Computed values

compound, symmetry, theory, result, experimental value
trigonal AcGaWO6, P312, r2SCAN shifted to the HSE06 gap, refractive index at 589 nm (E ⊥ c) 2.10; index of refraction for c-polarized light (589 nm) 2.07, -
orthorhombic CaReO4, Pbcn, r2SCAN shifted to the HSE06 gap, refractive index for 589 nm light polarised parallel to the a-axis 1.88; nb(589 nm) 1.60; index of refraction for c-polarized light (589 nm) 1.98, -
monoclinic MnS2, C2/m, r2SCAN+rVV10 shifted to the HSE06 gap, "n (λ = 589 nm, E at 15° to a) 3.53; nb(589 nm) 3.98; refractive index at 589 nm at 24° to the c axis 4.15", "MnS2 (hauerite, Pa-3): refractive index 2.69 (single crystal, at 671 nm, lithium light)"
triclinic LiGeTe2, P-1, r2SCAN+rVV10 shifted to the HSE06 gap, "refractive index n at 23° from [010] (λ = 589 nm) 3.08; refractive index at 589 nm for light polarized nearly perpendicular to the ab plane 3.46; n (λ = 589 nm, E at 8° to a) 3.74", -
monoclinic COSCl2, P2_1/c, r2SCAN+rVV10 shifted to the HSE06 gap, "refractive index at 589 nm at 26° to the c axis 1.57; nb(589 nm) 1.92; n (λ = 589 nm, E at 33° to a) 2.09", -
orthorhombic K2HBO2, Cmc2_1, r2SCAN shifted to the HSE06 gap, refractive index for 589 nm light polarised parallel to the a-axis 1.63; nb(589 nm) 1.58; index of refraction for c-polarized light (589 nm) 1.57, -
monoclinic Ba4Sr2La2Co4O15, Cc, r2SCAN+U shifted to the HSE06 gap, "refractive index at 589 nm at 7° to the c axis 2.08; nb(589 nm) 2.13; n (λ = 589 nm, E nearly ⊥ bc) 2.14", -
monoclinic K3Nd2TmSe6, C2/m, r2SCAN+rVV10 shifted to the HSE06 gap, "RI (λ = 589 nm, ⊥ ab plane) 2.31; nb(589 nm) 2.50; refractive index for 589 nm light polarised parallel to the a-axis 2.50", -
trigonal CsTbCdCl6, P312, r2SCAN+rVV10 shifted to the HSE06 gap, refractive index at 589 nm (E ⊥ c) 1.68; index of refraction for c-polarized light (589 nm) 1.67, -
alpha-Cs2MoO4, -, r2SCAN shifted to the HSE06 gap, refractive index for 589 nm light polarised parallel to the a-axis 1.79; nb(589 nm) 1.78; index of refraction for c-polarized light (589 nm) 1.77, -
tetragonal AcPSe, I4mm, r2SCAN+rVV10 shifted to the HSE06 gap, refractive index at 589 nm (E ⊥ c) 3.10; index of refraction for c-polarized light (589 nm) 3.24, -
Mg14ZnCoO16, P4/mmm, r2SCAN+U shifted to the HSE06 gap, refractive index at 589 nm (E ⊥ c) 1.74; index of refraction for c-polarized light (589 nm) 1.75, -
trigonal Cs3AcAs2O6, P-3m1, r2SCAN shifted to the HSE06 gap, refractive index at 589 nm (E ⊥ c) 1.87; index of refraction for c-polarized light (589 nm) 1.80, -
rhombohedral BiGaO3, R3c, r2SCAN shifted to the HSE06 gap, refractive index at 589 nm (E ⊥ c) 2.39; index of refraction for c-polarized light (589 nm) 2.33, -
monoclinic Co5(TeO3)4Cl2, C2/c, r2SCAN+U+rVV10 shifted to the HSE06 gap, "n (λ = 589 nm, E at 52° to a) 2.03; refractive index at 589 nm at 18° to the c axis 2.15; nb(589 nm) 2.16", -
Mg3Ni3PtO8, R-3m, r2SCAN+U shifted to the HSE06 gap, refractive index at 589 nm (E ⊥ c) 2.06; index of refraction for c-polarized light (589 nm) 2.04, -
monoclinic Ag3IrF6, P2_1/c, r2SCAN shifted to the HSE06 gap + spin-orbit coupling, "refractive index at 589 nm for light polarized nearly perpendicular to the ab plane 1.83; nb(589 nm) 1.83; n (λ = 589 nm, E at 9° to a) 1.84", -
hexagonal Ce3ZnAlS7, P6_3, r2SCAN shifted to the HSE06 gap, refractive index at 589 nm (E ⊥ c) 2.35; index of refraction for c-polarized light (589 nm) 2.27, -
monoclinic CsAlP2S7, C2, r2SCAN+rVV10 shifted to the HSE06 gap, "refractive index at 589 nm for light polarized nearly perpendicular to the ab plane 2.16; nb(589 nm) 2.28; n (λ = 589 nm, E at 5° to a) 2.35", -
orthorhombic CaBiVO5, Pbca, r2SCAN shifted to the HSE06 gap, refractive index for 589 nm light polarised parallel to the a-axis 2.12; nb(589 nm) 2.14; index of refraction for c-polarized light (589 nm) 2.12, -
monoclinic RhSb2, P2_1/c, r2SCAN shifted to the HSE06 gap, "n (λ = 589 nm, E at 47° to a) 4.72; nb(589 nm) 5.26; refractive index at 589 nm at 21° to the c axis 5.40", -
triclinic Bi2AuNpO8, P-1, r2SCAN shifted to the HSE06 gap, refractive index at 589 nm at 50° to the c axis 2.21; refractive index at 589 nm at 41° to the c axis 2.58; refractive index n at 46° from [010] (λ = 589 nm) 2.67, -
triclinic C20H22Br2I2N8O4S2, P-1, r2SCAN+rVV10 shifted to the HSE06 gap, "refractive index n at 42° from [010] (λ = 589 nm) 1.75; n (λ = 589 nm, E at 24° to a) 1.88; refractive index at 589 nm at 21° to the c axis 2.33", -
monoclinic CsAcZnO3, P2_1/m, r2SCAN shifted to the HSE06 gap, "refractive index at 589 nm at 31° to the c axis 1.78; n (λ = 589 nm, E at 45° to a) 1.87; nb(589 nm) 1.87", -